DFT results

Calculations on a neutral Al interstitial in LaYAl6 [P-6m2] (48-atom cell) with r2SCAN yield a maximum change in position of a host atom of 0.401 Å. With PBEsol, we obtain for Oᵢ⁰ in PdAu₃ [I4/mmm, tetragonal] (32-atom cell) a maximum change in position of a host atom of 0.243 Å. With PBE, we obtain for Liᵢ⁰ in LiBr [P6₃/mmc, hexagonal] (48-atom cell) a maximum change in position of a host atom of 0.494 Å. Calculations on Siᵢ⁰ in Ga₂SiO₅ [Pnma, orthorhombic] (32-atom cell) with PBE yield a maximum change in position of a host atom of 0.905 Å. With PBE, we obtain for Liᵢ⁰ in InGa₄AlN₆ [P3m1, trigonal] (36-atom cell) a maximum change in position of a host atom of 0.122 Å. Calculations on Bᵢ⁰ in χ-WCo₃ (24-atom cell) with PBEsol yield a maximum change in position of a host atom of 0.126 Å. Calculations on Hᵢ⁰ in Fe₃CoF₈ [Cmmm, orthorhombic] (24-atom cell) with PBEsol yield a maximum change in position of a host atom of 0.523 Å. Calculations on a neutral Sc interstitial in KScSTe [R3m] (28-atom cell) with PBE yield a maximum change in position of a host atom of 0.335 Å.